compound & space group & system & method & result \\
\hline
caesium cyanide & R3m & - & HSE06 & cell volume per atom 26 Å3/atom \\
Ba4YAsO8 & Cmmm & - & MVS & conduction-band effective mass 0.55 m₀ \\
Pb$_2$CdSeO$_6$ & Fm$\bar{3}$m & - & SCAN & cell volume per atom 13 Å3/atom \\
PuAl3 & Pm-3m & +3% biaxial strain in the (001) plane & WC & density of states N(E) averaged over approximately E$_F$ ± 0.4 eV 1.114 states/eV per atom; highest spin magnetic moment among all atomic sites 4.971 Bohr magnetons \\